Calculated properties

With r2SCAN+rVV10, we obtain for the reaction CHO2* + H* → H2 + CO2* at a full inhibitor layer of HCOOH (bound by HCOOH + NH2* → CHO2* + NH3; 4.3 per nm²) on amorphous Si3N4 with 4.3 NH2 and 4.3 NH per nm² (1.16 nm² cell) (remark: one patch of a glass that a learned potential made; the slab has a lower form) a net Bader charge of the reacting N atom at the TS of -2.27 e and a net Bader charge of the reacting C atom at the TS of 2.28 e.